Formula  Space group  System  Theory  Remark  Result
zinc-blende SiC  -  Fe on the Si site (Fe_{Si}), charge state -1, 5 unpaired electrons, free-carrier scattering neglected, defect concentration 1 × 10²⁰ cm⁻³  PBEsol (partly with r2SCAN force constants) + T-matrix and Boltzmann transport  the same calculation in r2SCAN missed its lab check on dopants that give free carriers; the defect's scattering is probably a little low; leaves out scattering by the defect's spin or reorientation; may not be converged in the phonon mesh  suppression of the phonon thermal conductivity at 300 K 50 %; increase in thermal resistivity at 300 K 2.1 m K/kW
alpha-Al2O3  R-3c  Ag on Al's site, charge -2, Ag relaxed off the site, no free-carrier scattering, 1e20 defects/cm³, averaged over directions  HSE06 (partly with r2SCAN force constants) + T-matrix and Boltzmann transport  the same calculation in r2SCAN missed its lab check on dopants that give free carriers; the defect's scattering is probably a little low; may not be converged in the phonon mesh  suppression of the phonon thermal conductivity at 300 K 34 %; increase in thermal resistivity at 300 K 14 m K/kW
β-Si₃N₄  -  C on the Si site (C_{Si}), direction-averaged, at a neutral defect density of 1e20 cm^-3  r2SCAN + T-matrix and Boltzmann transport  this method missed its lab check; this method makes the pure crystal's conductivity far too high; a defect's relative effect may be much too large  suppression of the phonon thermal conductivity at 300 K 22 %
AlN  -  Li on the Al site (Li_{Al}), direction-averaged, q = -2, n_def = 1e20 cm⁻³, carrier-phonon scattering not included  PBEsol (partly with r2SCAN force constants) + T-matrix and Boltzmann transport  the same calculation in r2SCAN missed its lab check on dopants that give free carriers; the defect's scattering is probably a little low  suppression of the phonon thermal conductivity at 300 K 36 %; increase in thermal resistivity at 300 K 1.8 m K/kW
GaAs  -  Si on the As site (Si_{As}), q = -1, n_def = 1 × 10²⁰ cm⁻³, no scattering by free carriers  HSE06 (partly with r2SCAN force constants) + T-matrix and Boltzmann transport  the same calculation in r2SCAN missed its lab check on dopants that give free carriers; the defect's scattering is probably a little low  suppression of the phonon thermal conductivity at 300 K 15 %; increase in thermal resistivity at 300 K 3.9 m K/kW
C  Fd-3m  F on C's site, charge +1, no free-carrier scattering, 1e20 defects/cm³  PBEsol (partly with r2SCAN force constants) + T-matrix and Boltzmann transport  the same calculation in r2SCAN missed its lab check on dopants that give free carriers; from a small supercell, whose images affect the defect strongly  suppression of the phonon thermal conductivity at 300 K 71 %; increase in thermal resistivity at 300 K 1.0 m K/kW
cubic BAs  -  interstitial Si (Siᵢ), q = +2, n_def = 1 × 10²⁰ cm⁻³, no scattering by free carriers  r2SCAN + T-matrix and Boltzmann transport  this method missed its lab check on dopants that give free carriers  suppression of the phonon thermal conductivity at 300 K 91 %; increase in thermal resistivity at 300 K 6.8 m K/kW
MgO  -  Ba on the Mg site (Ba_{Mg}), defect conc. 1E20/cm³, charge 0  r2SCAN + T-matrix and Boltzmann transport  this method missed its lab check  suppression of the phonon thermal conductivity at 300 K 37 %; increase in thermal resistivity at 300 K 11 m K/kW
rhombohedral ZnInGaO₄  #160  Pt on the Zn site (Pt_{Zn}), ordered cell, q = +2, 2 unpaired spins, no phonon-electron scattering, n_def = 1e20 cm⁻³, isotropic average  PBEsol (partly with r2SCAN force constants) + T-matrix and Boltzmann transport  the same calculation in r2SCAN missed its lab check on dopants that give free carriers; the defect's scattering is probably a little low; leaves out scattering by the defect's spin or reorientation; the real, disordered material conducts heat much less well; probably a little high, from the phonon mesh  suppression of the phonon thermal conductivity at 300 K 39 %; increase in thermal resistivity at 300 K 27 m K/kW